DFT results

Cu2AgInTiSe4 (space group P-42m) by SCAN => mean electron effective mass 0.75 electron masses